First-principles data

r2SCAN+rVV10 gives the etch step (*Si)3Si(OH) + H2O(g) → (*Si)2Si(OH)2 + *SiH (H2O breaking the Si-Si back bond) on hydrogen-terminated silicon (111) with one Si-H bond per top-layer atom (1.15 nm² cell) a vibrational zero-point correction to ΔE‡ with respect to the pre-reaction adsorption complex of -0.12 eV, a ZPE correction to the transition-state energy relative to the separated reactants of -0.03 eV, a ZPE correction to E_ads (before reaction) of 0.09 eV and a zero-point energy correction to the reaction energy relative to the separated reactants of 0.03 eV.

r2SCAN+rVV10 predicts that the reaction O-Zr(C5H5)(NMe2)2* + H → O-Zr(C5H5)(NMe2)* + HNMe2 (ligand's removal by a hydrogen atom; following O-H* + ZrCp(NMe2)3 → O-Zr(C5H5)(NMe2)2* + HNMe2; the grafted Zr is bonded to one O of the surface) on silanol-terminated SiO2(101) in the α-cristobalite structure, αOH = 4.9 OH/nm² (single silanols only) (1.63 nm² cell) (remark: the surface has already gained unpaired spins) has a ΔE_ZPE of the intrinsic activation barrier (adsorbed state → TS) of -0.01 eV and a ΔZPE_ads before reaction of 0.15 eV.